Computed values

| compound | space group | case | theory | remark | result |
|---|---|---|---|---|---|
| orthorhombic ordered In0.5Al0.5P0.5Sb0.5 | Pmm2, no. 25 | - | PET-OMAD-S+D3(BJ) (machine-learned potential) | - | lowest optical phonon frequency at Γ (imaginary shown as negative) 55.69 cm⁻¹ |
| tetragonal SrZrO3 | I4/mcm | - | MACE-MPA-0 (machine-learned potential) | - | lowest optical phonon frequency at Γ (imaginary shown as negative) -92.07 cm⁻¹ |
| monoclinic ordered Sn0.5Ge2.5N4 | Pm, no. 6 | - | PET-OMAD-S (machine-learned potential) | - | lowest optical phonon frequency at Γ (imaginary shown as negative) 62.13 cm⁻¹ |
| spinel MgCr2S4 | - | - | DFT (PBEsol) | - | lowest optical phonon frequency at Γ (imaginary shown as negative) 117.1 cm⁻¹ |
| rhombohedral ordered In0.5Ga0.5Se | R3m, no. 160 | [1-100] axis strained uniaxially by +3% | r²SCAN+D3(BJ) | - | lowest optical phonon frequency at Γ (imaginary shown as negative) 50.36 cm⁻¹ |
| trigonal S1 Se5 Sn2 Ti1 | P3m1, no. 156 | - | DFT-LDA | - | lowest optical phonon frequency at Γ (imaginary shown as negative) 23.23 cm⁻¹ |
| trigonal ordered In0.5Ga0.5Se0.75Te0.25 | P3m1, no. 156 | - | SevenNet-0+D3(BJ) (machine-learned potential) | - | lowest optical phonon frequency at Γ (imaginary shown as negative) 15.49 cm⁻¹ |
| monoclinic Hf1 S3 | P2_1/m, no. 11 | under biaxial strain of +4.5% in the (001) plane | PBE+D3(BJ) | - | lowest optical phonon frequency at Γ (imaginary shown as negative) 61.78 cm⁻¹ |
| trigonal N2 Sc1 Y1 | P3m1, no. 156 | - | DFT (PBEsol) | - | lowest optical phonon frequency at Γ (imaginary shown as negative) 225.4 cm⁻¹; average electronic part of the relative permittivity 7.236; polarization-averaged long-wavelength refractive index 2.690 |
| Ga7PAs6 | R3 | - | GFN1-xTB (tight binding) | - | lowest optical phonon frequency at Γ (imaginary shown as negative) 68.37 cm⁻¹ |
| tetragonal Ni1 Pt1 Zr2 | P4/mmm, no. 123 | - | EAM (force field) | doubtful: it relaxed to a cell whose proportions differ from the given one's by over 8% | lowest optical phonon frequency at Γ (imaginary shown as negative) 100.2 cm⁻¹ |
| orthorhombic Br1 Hg1 P1 Sr1 | Pmm2, no. 25 | [001] axis strained uniaxially by -1% | PET-OMAD-S+D3(BJ) (machine-learned potential) | - | lowest optical phonon frequency at Γ (imaginary shown as negative) 59.72 cm⁻¹ |
| OsPt2 | Immm | - | PET-OMat-S (machine-learned potential) | - | lowest optical phonon frequency at Γ (imaginary shown as negative) 99.95 cm⁻¹ |
| hexagonal ordered CuS0.5Se0.5 | P-6m2, no. 187 | - | MACE-MPA-0 (machine-learned potential) | - | lowest optical phonon frequency at Γ (imaginary shown as negative) 74.70 cm⁻¹ |
| trigonal Al2 As1 In1 P2 | P3m1, no. 156 | - | PET-OMat-S (machine-learned potential) | - | lowest optical phonon frequency at Γ (imaginary shown as negative) 57.59 cm⁻¹ |
| half-Heusler HfPtSn | - | - | r2SCAN meta-GGA | - | lowest optical phonon frequency at Γ (imaginary shown as negative) 152.7 cm⁻¹ |